First-principles data

compound; space group; system; functional; result
Ti2NbSn; Ama2; (110) surface, 8.5 Å film; DFT-r2SCAN; "mean nearest-neighbour (NN) spacing 2.682 Å; distance between the top and bottom atomic planes of the slab 7.043 Å; shortest interatomic distance 2.595 Å"
ordered Mg₀.₅Hg₀.₂₅Zn₀.₂₅Se(1 0 0) surface; I4̄2m; 5.9 Å thick film; DFT-PBEsol; "mean nearest-neighbour (NN) spacing 2.440 Å; distance between the top and bottom atomic planes of the slab 6.116 Å; shortest interatomic distance 2.311 Å"
ordered W₁.₅Mo₀.₅Cr(1 1 0) surface; P4/mmm; 4.3 Å thick film; DFT-r2SCAN; "mean nearest-neighbour (NN) spacing 2.450 Å; distance between the top and bottom atomic planes of the slab 2.144 Å; shortest interatomic distance 2.419 Å"
ZrNiGa; P-62m; (10-10) surface, 11.8 Å film; DFT-r2SCAN; "mean nearest-neighbour (NN) spacing 2.546 Å; distance between the top and bottom atomic planes of the slab 10.42 Å; shortest interatomic distance 2.458 Å"
IrAl3; Pnma; (110) surface, 7.8 Å film; DFT-PBEsol; "mean nearest-neighbour (NN) spacing 2.501 Å; distance between the top and bottom atomic planes of the slab 6.483 Å; shortest interatomic distance 2.404 Å"
CsCl-type neptunium monotelluride(1 1 0) surface; -; 15.7 Å thick film; DFT-PBEsol; "mean nearest-neighbour (NN) spacing 3.160 Å; distance between the top and bottom atomic planes of the slab 13.41 Å; shortest interatomic distance 3.081 Å"
PdNb(1 0 1) surface; P4/mmm; 9.2 Å thick film; DFT-r2SCAN; "mean nearest-neighbour (NN) spacing 2.765 Å; distance between the top and bottom atomic planes of the slab 6.907 Å; shortest interatomic distance 2.752 Å"
ZnCuSrGe₂; -; (100)-oriented slab, thickness ≈ 9 Å, indices referred to the ordered cell, In substituted for the outermost Zn; DFT-PBEsol; "mean nearest-neighbour (NN) spacing 2.625 Å; out-of-plane distance between the outermost atoms 7.299 Å; distance from a substituted site to the nearest host atom in the film 2.725 Å"
Sn₂AuLi₂(0 0 1) surface; I4₁/amd; 4.9 Å thick film; DFT-r2SCAN; "mean nearest-neighbour (NN) spacing 2.716 Å; distance between the top and bottom atomic planes of the slab 3.220 Å; shortest interatomic distance 2.660 Å"
Co₅V₂Ta(1 0 0) surface; I4/mmm; 9.0 Å thick film; DFT-PBEsol; "mean nearest-neighbour (NN) spacing 2.388 Å; distance between the top and bottom atomic planes of the slab 7.258 Å; shortest interatomic distance 2.301 Å"
PdCo₆Fe(112̄0) surface; P3m1; 6.3 Å thick film; DFT-PBEsol; "mean nearest-neighbour (NN) spacing 2.388 Å; distance between the top and bottom atomic planes of the slab 5.617 Å; shortest interatomic distance 2.342 Å"
ordered Mg₀.₅Zn₀.₅Ag(1 1 0) surface; Fm3̄m; 9.0 Å thick film; DFT-r2SCAN; "mean nearest-neighbour (NN) spacing 2.748 Å; distance between the top and bottom atomic planes of the slab 7.135 Å; shortest interatomic distance 2.724 Å"
GaZn₄Ca₅(1 0 1) surface; P4/mmm; 10.6 Å thick film; DFT-r2SCAN; "mean nearest-neighbour (NN) spacing 3.028 Å; distance between the top and bottom atomic planes of the slab 9.950 Å; shortest interatomic distance 2.652 Å"
BiCuBa(1 0 0) surface; I4₁md; 9.4 Å thick film; DFT-r2SCAN; "mean nearest-neighbour (NN) spacing 2.886 Å; distance between the top and bottom atomic planes of the slab 7.571 Å; shortest interatomic distance 2.513 Å"
Ni₂SrSi(1 0 0) surface; Pmmn; 4.0 Å thick film; DFT-r2SCAN; "mean nearest-neighbour (NN) spacing 2.408 Å; distance between the top and bottom atomic planes of the slab 2.320 Å; shortest interatomic distance 2.200 Å"
ReMoS₂Te₂(1 1 0) surface; Imm2; 15.0 Å thick film; DFT-r2SCAN; "mean nearest-neighbour (NN) spacing 2.477 Å; distance between the top and bottom atomic planes of the slab 14.48 Å; shortest interatomic distance 2.281 Å"
LaZnPO; P4/nmm; (100) surface, 12.0 Å film; DFT-HSE06; "mean nearest-neighbour (NN) spacing 2.355 Å; distance between the top and bottom atomic planes of the slab 10.13 Å; shortest interatomic distance 2.237 Å"
InZnAu₄Sr; -; (100)-oriented slab, thickness ≈ 7 Å, Pt substituted for the outermost Au; DFT-PBEsol; "mean nearest-neighbour (NN) spacing 2.682 Å; out-of-plane distance between the outermost atoms 5.196 Å; distance from a substituted site to the nearest host atom in the film 2.524 Å"
InAu₃Sc₄(112̄0) surface; R3̄m; 4.8 Å thick film; DFT-r2SCAN; "mean nearest-neighbour (NN) spacing 2.755 Å; distance between the top and bottom atomic planes of the slab 3.297 Å; shortest interatomic distance 2.703 Å"
orthorhombic silver gallium disulfide(0 1 0) surface; -; 7.9 Å thick film; DFT-HSE06; "mean nearest-neighbour (NN) spacing 2.298 Å; distance between the top and bottom atomic planes of the slab 7.000 Å; shortest interatomic distance 2.147 Å"
SrAuBiSe3; P21/m; (010) surface, 12.2 Å film; DFT-r2SCAN; "mean nearest-neighbour (NN) spacing 2.692 Å; distance between the top and bottom atomic planes of the slab 11.56 Å; shortest interatomic distance 2.458 Å"
In₅Pt(1 1 0) surface; I4/mcm; 3.5 Å thick film; DFT-r2SCAN; "mean nearest-neighbour (NN) spacing 2.781 Å; distance between the top and bottom atomic planes of the slab 1.998 Å; shortest interatomic distance 2.747 Å"
In₂NiPt₃La₂(112̄0) surface; P3m1; 11.4 Å thick film; DFT-r2SCAN; "mean nearest-neighbour (NN) spacing 2.725 Å; distance between the top and bottom atomic planes of the slab 9.208 Å; shortest interatomic distance 2.525 Å"
Zn₃Ni₄Mn₂(1 0 0) surface; C2/m; 11.2 Å thick film; DFT-PBEsol; "mean nearest-neighbour (NN) spacing 2.446 Å; distance between the top and bottom atomic planes of the slab 10.03 Å; shortest interatomic distance 2.327 Å"
GaPtS(0 0 1) surface; P2₁; 8.4 Å thick film; DFT-r2SCAN; "mean nearest-neighbour (NN) spacing 2.355 Å; distance between the top and bottom atomic planes of the slab 6.942 Å; shortest interatomic distance 2.287 Å"
AlBP₂(1 0 0) surface; Pmn2₁; 12.1 Å thick film; DFT-HSE06; "mean nearest-neighbour (NN) spacing 2.051 Å; distance between the top and bottom atomic planes of the slab 11.34 Å; shortest interatomic distance 1.873 Å"
Zn₄Au₃Rh₂(101̄0) surface; P3̄m1; 3.7 Å thick film; DFT-r2SCAN; "mean nearest-neighbour (NN) spacing 2.529 Å; distance between the top and bottom atomic planes of the slab 2.861 Å; shortest interatomic distance 2.415 Å"
Zr2Nb; P4/nmm; (100) surface, 8.3 Å film; DFT-r2SCAN; "mean nearest-neighbour (NN) spacing 2.894 Å; distance between the top and bottom atomic planes of the slab 6.530 Å; shortest interatomic distance 2.616 Å"
SrPdSi; P213; (001) surface, 6.5 Å film; DFT-r2SCAN; "mean nearest-neighbour (NN) spacing 2.557 Å; distance between the top and bottom atomic planes of the slab 5.073 Å; shortest interatomic distance 2.285 Å"
CrTi₅(1 0 0) surface; Cmmm; 4.5 Å thick film; DFT-r2SCAN; "mean nearest-neighbour (NN) spacing 2.477 Å; distance between the top and bottom atomic planes of the slab 2.904 Å; shortest interatomic distance 2.301 Å"
Li2ThBr6; P-31m; sheet, 2 layers; r²SCAN+D3(BJ); "mean nearest-neighbour (NN) spacing 2.771 Å; out-of-plane distance between the outermost atoms 9.493 Å; mean interlayer spacing ⟨d⟩ 6.366 Å"
Pd₂Pt₄Nb(1 1 0) surface; C2/m; 10.7 Å thick film; DFT-r2SCAN; "mean nearest-neighbour (NN) spacing 2.667 Å; distance between the top and bottom atomic planes of the slab 9.832 Å; shortest interatomic distance 2.542 Å"